First-principles data

formula & space group & system & functional & result \\
\hline
C$_{4}$Cl$_{6}$ & R$\bar{3}$ & - & r2SCAN+rVV10 & total magnetic moment per atom 0.00 μB/atom \\
jimboite (Mn$_{3}$(BO$_{3}$)$_{2}$) & - & - & r2SCAN+U & compression modulus 130 GPa \\
Li$_{5}$Rh$_{6}$B$_{4}$ & P4/mmm & - & r2SCAN meta-GGA & crystal density 6.76 g/cc; E$_{compound}$ − E$_{competing}$ phases -17 meV/atom; cohesive energy E$_{c}$ 4.86 eV per atom; N(E$_{F}$) 0.16 per eV per atom \\
antiperovskite Ca$_{3}$PbO & Pm$\bar{3}$m & - & r2SCAN+rVV10 & total magnetic moment per atom 0.00 μB/atom \\
Re$_{3}$S$_{2}$Cl$_{5}$ & R3 & without spin polarization & DFT (PBE) & volume 32.0 Å³/atom \\
K$_{2}$HoIO$_{6}$ & Fm$\bar{3}$m & - & DFT (PBE) & volume 14.3 Å³/atom \\
TlInTeSe & Fmmm & - & rev-vdW-DF2 & crystal density 7.08 g/cc; E$_{compound}$ − E$_{competing}$ phases 12 meV/atom \\
K$_{2}$FeF$_{4}$ & I4/mmm & - & HSE06 hybrid DFT & total magnetic moment per atom 0.00 μB/atom \\
LaRu$_{2}$As$_{2}$ & I4/mmm & - & BEEF-vdW & formation energy -0.73 eV per atom \\
Al6CeCu3 & Amm2, orthorhombic & - & DFT (PBE) & volume 17.1 Å³/atom \\
HgAuI$_{3}$ & I$\bar{4}$2d & without spin polarization & r2SCAN+rVV10 & crystal density 6.77 g/cc; cohesive energy E$_{c}$ 1.96 eV per atom \\
CsRbZrF$_{6}$ & F$\bar{4}$3m & - & HSE06 hybrid DFT & calculated VBM–CBM gap 9.06 eV \\